Simulation summary

SevenNet-0 (machine-learned potential) run on rhombohedral Mo2Cr3Fe (space group R-3m), neutral C at an interstitial site, vs. pure elements, 24 atoms/cell (remark: doubtful) finished: ΔEf = 0.45 eV
MS-PBEl run on monoclinic CaPt3P (space group C2/m), neutral Pt monovacancy (12-fold site), vs. pure elements, 30 atoms/cell (remark: doubtful: it includes the strain energy of another functional's geometry) finished: ΔEf = 1.37 eV
DFT (LDA) run on orthorhombic Mg5Rh2Pt (space group Pbam), neutral Rh-on-Pt antisite defect, vs. pure elements, 32 atoms/cell (remark: doubtful: it includes the strain energy of another functional's geometry) finished: ΔEf = 0.84 eV
MACE-MPA-0 (machine-learned potential) run on orthorhombic In3Ga4AlAs8 (space group Amm2), neutral Al-on-In antisite defect (site 1 of 3), vs. pure elements, 32 atoms/cell finished: ΔEf = -0.53 eV
DFT-PBEsol run on orthorhombic Cd3ZnS2Se2 (space group Cmm2), neutral Cd monovacancy (site 1 of 2), vs. pure elements, 32 atoms/cell finished: ΔEf = 3.47 eV
DFT-PBEsol run on tetragonal Ba2Au3Ga4Ge (space group P-4m2), neutral Au monovacancy (4-fold site), vs. pure elements, 30 atoms/cell finished: ΔEf = 0.99 eV
N12 run on rhombohedral MnIn2SnO6 (space group R-3), neutral In monovacancy, vs. pure elements, 30 atoms/cell (remark: not the ground state; doubtful: it includes the strain energy of another functional's geometry) finished: ΔEf = 2.55 eV
PET-OMat-S (machine-learned potential) run on CaRu2BGe2 (space group P4/mmm), neutral B vacancy, 24-atom cell, from the pure elements finished: ΔEf = -0.28 eV